First-principles data

r²SCAN predicts that the recoil ejection of HfS from the surface of reconstructed clean m-HfO2(001) surface, subsequently with S substituted for O at 0.9 nm⁻² (kick along the outward normal to the group HfS as a whole with ligands that it shared with its neighbours, which has 5 Hf-O and 2 S-Hf bonds to the surface and whose Hf lies 0.88 Å below the highest atom, 1.06 nm² cell at 0 K) has a ⟨d(Hf-O)⟩ to the surface before the kick of 2.10 Å, a ⟨d(S-Hf)⟩ to the surface before the kick of 2.65 Å, an initial Hf-S bond length within the group of 2.84 Å, a Q_Bader(group) before recoil of 1.34 e, a Bader charge on the kicked Hf atom before the kick of 2.56 e and an average net atomic charge (Bader) per Hf atom bonded to it before the recoil is applied of 2.50 e.